Within DFT-r2SCAN, Na₂MgGeO₄ [Pc] is found to have a maximum polar-mode LO frequency ωLO of 816 cm^-1.
Within r²SCAN and HSE06, Dy₂Cu(SO₄)₂(TeO₃)₂ [P1̄] is found to have a maximum polar-mode LO frequency ωLO of 1252 cm^-1.
Within DFT-r2SCAN, LaAlTeO6 [P-31c] is found to have a maximum polar-mode LO frequency ωLO of 779 cm^-1.
Within r²SCAN and r²SCAN+rVV10, Al₂SbP [I4̄2d] is found to have a maximum polar-mode LO frequency ωLO of 452 cm^-1.
Within DFT-r2SCAN, Cu2ZnSiTe2Se2 [C2] is found to have a maximum polar-mode LO frequency ωLO of 388 cm^-1.
FeGaTeO₆ [P3̄1c] was studied in r²SCAN+U and HSE06, where its maximum polar-mode LO frequency ωLO equals 755 cm^-1.
Within DFT-r2SCAN, LiScGeO₄ [Pnma] is found to have a maximum polar-mode LO frequency ωLO of 868 cm^-1.
MgMn₂F₆ [P4₂/mnm] was studied in r²SCAN+U and HSE06, where its maximum polar-mode LO frequency ωLO equals 546 cm^-1.